Computed values

formula & case & functional & result \\
\hline
(Mg, Ti)-codoped w-AlN with Mg on 16.7% and Ti on 16.7% of cation sites & (0001) film, -3% biaxial strain, one Al$_{32}$Mg$_{8}$Ti$_{8}$N$_{48}$ SQS & r²SCAN+rVV10 & mass density ρ 3.446 g cm⁻³; effective frequency of polar phonons polarised perpendicular to c 660 1/cm; effective polar phonon frequency along c 600 1/cm \\
solid Nb(NEt2)5 & molecular P1 phase with a 3-formula-unit primitive cell & rev-vdW-DF2 & ρ$_{calc}$ 1.227 g cm⁻³ \\